Computed values

Task: estimate the r2SCAN+rVV10 with HSE06 band edges result for a chromium dopant on an indium site in InP (remark: this method missed its lab check on levels).
Answer: zero-phonon line for electron capture in charge state +1 0.92 eV

Q: What does r2SCAN with HSE06 band edges give for a tungsten dopant on a scandium site in cubic Sc2O3 (on the 8a site with 6 O neighbours at a mean 2.12 Å)?
A: The zero-phonon line for electron capture in charge state +3 is 3.10 eV, the E_rel (e⁻ capture at q = +3) is 1.03 eV, the average phonon energy for electron capture in charge state +3 is 87 meV, the lower limit on the Huang–Rhys factor for electron capture by a center of charge +3 is 11.9, the classical electron capture barrier ΔE_b (initial charge +3) is 1.03 eV and the emission FWHM at 300 K for electron capture in charge state +3 is 0.73 eV.

Q: What does HSE06 hybrid DFT give for a titanium interstitial in ZnSe (remark: a lower state may be missing; this method missed its lab check on levels)?
A: The no-phonon line energy for hole trapping by the defect in charge state +1 is 1.58 eV, the relaxation energy for hole capture in charge state +1 is 0.26 eV, the average phonon energy for hole capture in charge state +1 is 25 meV, the lower bound on the Huang–Rhys factor S for hole capture in charge state +1 is 10.4, the classical barrier ΔE_b for non-radiative hole capture in the +1 charge state is 1.64 eV and the vertical emission energy for radiative hole capture by the +1 state is 1.32 eV.

Task: estimate the DD-RSH-CAM result for a rhodium dopant on a tungsten site in 2H-WS2 in P6_3/mmc, hexagonal.
Answer: zero-phonon line for electron capture in charge state 0 0.89 eV, E_rel (e⁻ capture at q = 0) 0.13 eV, average phonon energy for electron capture in charge state 0 20 meV, lower limit on the Huang–Rhys factor for electron capture by a center of charge 0 6.2, classical electron capture barrier ΔE_b (initial charge 0) 1.15 eV and emission peak energy for radiative electron capture in charge state 0 0.76 eV

Task: estimate the DD-RSH-CAM result for Bi on In's site in zinc-blende InAs in F-43m (remark: a charge may not be stable; a lower state may be missing; this method missed its lab check on levels).
Answer: zero-phonon line for electron capture in charge state +2 0.32 eV, E_rel (e⁻ capture at q = +2) 0.15 eV, average phonon energy for electron capture in charge state +2 22 meV, lower limit on the Huang–Rhys factor for electron capture by a center of charge +2 6.9 and classical electron capture barrier ΔE_b (initial charge +2) 0.05 eV

Task: estimate the r2SCAN with HSE06 band edges + a polaron self-interaction correction result for F on O's site in ZrO2 in Pca21 (on the 4a site with 3 Zr + 1 O neighbours at a mean 2.23 Å) (remark: this method missed its lab check on levels).
Answer: no-phonon line energy for hole trapping by the defect in charge state 0 4.92 eV, relaxation energy for hole capture in charge state 0 0.79 eV, average phonon energy for hole capture in charge state 0 66 meV, lower bound on the Huang–Rhys factor S for hole capture in charge state 0 11.8, classical barrier ΔE_b for non-radiative hole capture in the 0 charge state 5.42 eV and photoluminescence linewidth at 300 K for recombination of a valence-band hole with the defect in charge state 0 0.58 eV

Task: estimate the DD-RSH-CAM result for Pd on Hf's site in HfO2 in Pca21.
Answer: zero-phonon line for electron capture in charge state -1 4.05 eV, E_rel (e⁻ capture at q = -1) 1.56 eV, average phonon energy for electron capture in charge state -1 75 meV, lower limit on the Huang–Rhys factor for electron capture by a center of charge -1 20.8, classical electron capture barrier ΔE_b (initial charge -1) 1.00 eV and emission peak energy for radiative electron capture in charge state -1 2.49 eV

Q: What does HSE06 hybrid DFT give for Ru on Hf's site in 1T-HfS2 in P-3m1?
A: The zero-phonon line for electron capture in charge state 0 is 1.24 eV, the E_rel (e⁻ capture at q = 0) is 0.33 eV, the average phonon energy for electron capture in charge state 0 is 31 meV, the lower limit on the Huang–Rhys factor for electron capture by a center of charge 0 is 10.8, the classical electron capture barrier ΔE_b (initial charge 0) is 0.62 eV and the emission peak energy for radiative electron capture in charge state 0 is 0.91 eV.

Q: What does DD-RSH-CAM give for Pt on Mg's site in MgO in Fm-3m?
A: The no-phonon line energy for hole trapping by the defect in charge state 0 is 4.36 eV, the relaxation energy for hole capture in charge state 0 is 1.78 eV, the average phonon energy for hole capture in charge state 0 is 68 meV, the lower bound on the Huang–Rhys factor S for hole capture in charge state 0 is 26.1, the classical barrier ΔE_b for non-radiative hole capture in the 0 charge state is 0.93 eV and the vertical emission energy for radiative hole capture by the 0 state is 2.57 eV.

Task: estimate the HSE06 hybrid DFT result for a lead dopant on a silicon site in alpha-quartz SiO2 (remark: a charge may not be stable).
Answer: no-phonon line energy for hole trapping by the defect in charge state -1 4.73 eV, relaxation energy for hole capture in charge state -1 1.28 eV, average phonon energy for hole capture in charge state -1 88 meV, lower bound on the Huang–Rhys factor S for hole capture in charge state -1 14.5, classical barrier ΔE_b for non-radiative hole capture in the -1 charge state 2.33 eV and vertical emission energy for radiative hole capture by the -1 state 3.45 eV

Task: estimate the HSE06 hybrid DFT result for Er on Al's site in α-Al2O3 in R-3c.
Answer: zero-phonon line for electron capture in charge state +1 7.73 eV, E_rel (e⁻ capture at q = +1) 1.57 eV, average phonon energy for electron capture in charge state +1 81 meV, lower limit on the Huang–Rhys factor for electron capture by a center of charge +1 19.4, classical electron capture barrier ΔE_b (initial charge +1) 6.02 eV and emission peak energy for radiative electron capture in charge state +1 6.16 eV

Q: What does r2SCAN with HSE06 band edges give for a palladium dopant on a silicon site in sinoite (Si2ON2)?
A: The no-phonon line energy for hole trapping by the defect in charge state -2 is 3.85 eV, the relaxation energy for hole capture in charge state -2 is 0.77 eV, the average phonon energy for hole capture in charge state -2 is 82 meV, the lower bound on the Huang–Rhys factor S for hole capture in charge state -2 is 9.3, the classical barrier ΔE_b for non-radiative hole capture in the -2 charge state is 3.12 eV and the photoluminescence linewidth at 300 K for recombination of a valence-band hole with the defect in charge state -2 is 0.62 eV.

Task: estimate the DD-RSH-CAM result for a carbon dopant on a nitrogen site in ordered Ga0.125Al0.875N in Cm, monoclinic (an ordered alloy, on the 2a site with 3 Al + 1 Ga neighbours at a mean 1.91 Å) (remark: this method missed its lab check on levels).
Answer: zero-phonon line for electron capture in charge state 0 3.86 eV, E_rel (e⁻ capture at q = 0) 0.79 eV, average phonon energy for electron capture in charge state 0 75 meV, lower limit on the Huang–Rhys factor for electron capture by a center of charge 0 10.5, classical electron capture barrier ΔE_b (initial charge 0) 2.97 eV and emission peak energy for radiative electron capture in charge state 0 3.07 eV

Q: What does r2SCAN with HSE06 band edges give for a tin dopant on a carbon site in 4H-SiC (on the 2b site with 4 Si neighbours at a mean 1.88 Å)?
A: The zero-phonon line for electron capture in charge state +1 is 2.03 eV, the E_rel (e⁻ capture at q = +1) is 0.31 eV, the average phonon energy for electron capture in charge state +1 is 84 meV, the lower limit on the Huang–Rhys factor for electron capture by a center of charge +1 is 3.7, the classical electron capture barrier ΔE_b (initial charge +1) is 2.39 eV and the emission FWHM at 300 K for electron capture in charge state +1 is 0.40 eV.

Task: estimate the HSE06 hybrid DFT result for a palladium dopant on a silicon site in β-Si3N4.
Answer: zero-phonon line for electron capture in charge state -1 3.10 eV, E_rel (e⁻ capture at q = -1) 0.70 eV, average phonon energy for electron capture in charge state -1 97 meV, lower limit on the Huang–Rhys factor for electron capture by a center of charge -1 7.3, classical electron capture barrier ΔE_b (initial charge -1) 2.05 eV and emission peak energy for radiative electron capture in charge state -1 2.40 eV

Task: estimate the DD-RSH-CAM result for Mn on Si's site in GeSi3 in P-4m2 (an ordered alloy, on the 2g site with 2 Si + 2 Ge neighbours at a mean 2.38 Å) (remark: this method missed its lab check on levels).
Answer: zero-phonon line for electron capture in charge state 0 0.49 eV

Q: What does r2SCAN with HSE06 band edges + a polaron self-interaction correction give for a niobium dopant on a titanium site in rutile (TiO2) (remark: this method missed its lab check on levels)?
A: The no-phonon line energy for hole trapping by the defect in charge state 0 is 3.21 eV, the relaxation energy for hole capture in charge state 0 is 0.66 eV, the average phonon energy for hole capture in charge state 0 is 80 meV, the lower bound on the Huang–Rhys factor S for hole capture in charge state 0 is 8.2, the classical barrier ΔE_b for non-radiative hole capture in the 0 charge state is 2.46 eV and the photoluminescence linewidth at 300 K for recombination of a valence-band hole with the defect in charge state 0 is 0.57 eV.

Q: What does r2SCAN with HSE06 band edges give for an oxygen dopant on a phosphorus site in GaP (remark: this method missed its lab check on levels)?
A: The no-phonon line energy for hole trapping by the defect in charge state 0 is 1.29 eV, the relaxation energy for hole capture in charge state 0 is 0.31 eV, the average phonon energy for hole capture in charge state 0 is 20 meV, the lower bound on the Huang–Rhys factor S for hole capture in charge state 0 is 15.4, the classical barrier ΔE_b for non-radiative hole capture in the 0 charge state is 0.78 eV and the photoluminescence linewidth at 300 K for recombination of a valence-band hole with the defect in charge state 0 is 0.30 eV.

Task: estimate the DD-RSH-CAM result for a hydrogen dopant on an oxygen site in ordered Hf0.5Zr0.5O2 in P2_1, monoclinic (an ordered alloy, on the 2a site with 2 Zr + 1 Hf + 1 O neighbours at a mean 2.21 Å) (remark: the carriers may be the host's own; a charge may not be stable; this method missed its lab check on levels).
Answer: no-phonon line energy for hole trapping by the defect in charge state 0 5.66 eV, relaxation energy for hole capture in charge state 0 1.01 eV, average phonon energy for hole capture in charge state 0 67 meV, lower bound on the Huang–Rhys factor S for hole capture in charge state 0 15.1, classical barrier ΔE_b for non-radiative hole capture in the 0 charge state 5.35 eV and vertical emission energy for radiative hole capture by the 0 state 4.65 eV

Task: estimate the DD-RSH-CAM result for an iron dopant on a cadmium site in wurtzite CdS in P6_3mc, hexagonal (remark: this method missed its lab check on levels).
Answer: zero-phonon line for electron capture in charge state +1 1.66 eV, E_rel (e⁻ capture at q = +1) 0.41 eV, average phonon energy for electron capture in charge state +1 36 meV, lower limit on the Huang–Rhys factor for electron capture by a center of charge +1 11.4, classical electron capture barrier ΔE_b (initial charge +1) 0.95 eV and emission peak energy for radiative electron capture in charge state +1 1.25 eV

Q: What does r2SCAN with HSE06 band edges give for a silver dopant on a gallium site in ZnInGaO4 in R3m, rhombohedral?
A: The no-phonon line energy for hole trapping by the defect in charge state -1 is 2.00 eV, the relaxation energy for hole capture in charge state -1 is 0.72 eV, the average phonon energy for hole capture in charge state -1 is 57 meV, the lower bound on the Huang–Rhys factor S for hole capture in charge state -1 is 12.6, the classical barrier ΔE_b for non-radiative hole capture in the -1 charge state is 0.57 eV and the photoluminescence linewidth at 300 K for recombination of a valence-band hole with the defect in charge state -1 is 0.53 eV.

Q: What does HSE06 hybrid DFT give for an antimony dopant on a molybdenum site in alpha-MoTe2 (remark: this method missed its lab check on levels)?
A: The zero-phonon line for electron capture in charge state 0 is 0.69 eV.

Task: estimate the DD-RSH-CAM result for a phosphorus interstitial in hexagonal BN (remark: a lower state may be missing; this method missed its lab check on levels).
Answer: no-phonon line energy for hole trapping by the defect in charge state -1 3.54 eV, relaxation energy for hole capture in charge state -1 0.80 eV, average phonon energy for hole capture in charge state -1 101 meV, lower bound on the Huang–Rhys factor S for hole capture in charge state -1 7.9, classical barrier ΔE_b for non-radiative hole capture in the -1 charge state 2.35 eV and vertical emission energy for radiative hole capture by the -1 state 2.74 eV

Task: estimate the r2SCAN with HSE06 band edges result for a titanium interstitial in B3 AlP (remark: a lower state may be missing).
Answer: zero-phonon line for electron capture in charge state +2 1.43 eV, E_rel (e⁻ capture at q = +2) 0.16 eV, average phonon energy for electron capture in charge state +2 48 meV, lower limit on the Huang–Rhys factor for electron capture by a center of charge +2 3.3, classical electron capture barrier ΔE_b (initial charge +2) 2.51 eV and emission FWHM at 300 K for electron capture in charge state +2 0.24 eV

Task: estimate the r2SCAN with HSE06 band edges result for interstitial Zn in cubic Y2O3 in Ia-3 (remark: a lower state may be missing).
Answer: no-phonon line energy for hole trapping by the defect in charge state 0 3.92 eV, relaxation energy for hole capture in charge state 0 1.15 eV, average phonon energy for hole capture in charge state 0 59 meV, lower bound on the Huang–Rhys factor S for hole capture in charge state 0 19.7, classical barrier ΔE_b for non-radiative hole capture in the 0 charge state 1.66 eV and photoluminescence linewidth at 300 K for recombination of a valence-band hole with the defect in charge state 0 0.68 eV

Task: estimate the r2SCAN with HSE06 band edges result for Ru on Ta's site in Ta3N5 in Cmcm (on the 8f site with 6 N neighbours at a mean 2.09 Å) (remark: a charge may not be stable).
Answer: no-phonon line energy for hole trapping by the defect in charge state -1 1.41 eV, relaxation energy for hole capture in charge state -1 0.44 eV, average phonon energy for hole capture in charge state -1 66 meV, lower bound on the Huang–Rhys factor S for hole capture in charge state -1 6.7, classical barrier ΔE_b for non-radiative hole capture in the -1 charge state 0.53 eV and photoluminescence linewidth at 300 K for recombination of a valence-band hole with the defect in charge state -1 0.43 eV

Task: estimate the DD-RSH-CAM result for a manganese interstitial in monoclinic Ga2O3 (remark: a lower state may be missing; a charge may not be stable; this method missed its lab check on levels).
Answer: zero-phonon line for electron capture in charge state +3 3.83 eV, E_rel (e⁻ capture at q = +3) 1.84 eV, emission peak energy for radiative electron capture in charge state +3 1.99 eV and emission FWHM at 300 K for electron capture in charge state +3 0.90 eV

Q: What does DD-RSH-CAM give for As on N's site in wurtzite GaN in P63mc?
A: The zero-phonon line for electron capture in charge state +1 is 2.65 eV, the E_rel (e⁻ capture at q = +1) is 0.51 eV, the average phonon energy for electron capture in charge state +1 is 61 meV, the lower limit on the Huang–Rhys factor for electron capture by a center of charge +1 is 8.4, the classical electron capture barrier ΔE_b (initial charge +1) is 2.24 eV and the emission peak energy for radiative electron capture in charge state +1 is 2.14 eV.

Task: estimate the r2SCAN with HSE06 band edges result for Mo on Y's site in rhombohedral YOF in R-3m.
Answer: zero-phonon line for electron capture in charge state +2 3.96 eV, E_rel (e⁻ capture at q = +2) 1.33 eV, average phonon energy for electron capture in charge state +2 75 meV, lower limit on the Huang–Rhys factor for electron capture by a center of charge +2 17.9, classical electron capture barrier ΔE_b (initial charge +2) 1.29 eV and emission FWHM at 300 K for electron capture in charge state +2 0.79 eV

Task: estimate the HSE06 hybrid DFT result for an yttrium dopant on an aluminum site in rhombohedral AlF3.
Answer: zero-phonon line for electron capture in charge state +1 10.36 eV, E_rel (e⁻ capture at q = +1) 2.63 eV, average phonon energy for electron capture in charge state +1 66 meV, lower limit on the Huang–Rhys factor for electron capture by a center of charge +1 40.1, classical electron capture barrier ΔE_b (initial charge +1) 5.69 eV and emission peak energy for radiative electron capture in charge state +1 7.73 eV

Q: What does r2SCAN with HSE06 band edges give for a carbon dopant on an yttrium site in YAG (Y3Al5O12) in Ia-3d, cubic (remark: this method missed its lab check on levels)?
A: The no-phonon line energy for hole trapping by the defect in charge state 0 is 3.35 eV, the relaxation energy for hole capture in charge state 0 is 2.13 eV, the average phonon energy for hole capture in charge state 0 is 80 meV, the lower bound on the Huang–Rhys factor S for hole capture in charge state 0 is 26.7, the classical barrier ΔE_b for non-radiative hole capture in the 0 charge state is 0.17 eV and the photoluminescence linewidth at 300 K for recombination of a valence-band hole with the defect in charge state 0 is 1.02 eV.

Q: What does DD-RSH-CAM give for a chromium dopant on a germanium site in cristobalite-like GeSe2 in I-42d, tetragonal (remark: this method missed its lab check on levels)?
A: The no-phonon line energy for hole trapping by the defect in charge state -2 is 1.70 eV, the relaxation energy for hole capture in charge state -2 is 0.46 eV, the average phonon energy for hole capture in charge state -2 is 21 meV, the lower bound on the Huang–Rhys factor S for hole capture in charge state -2 is 21.9, the classical barrier ΔE_b for non-radiative hole capture in the -2 charge state is 0.85 eV and the vertical emission energy for radiative hole capture by the -2 state is 1.25 eV.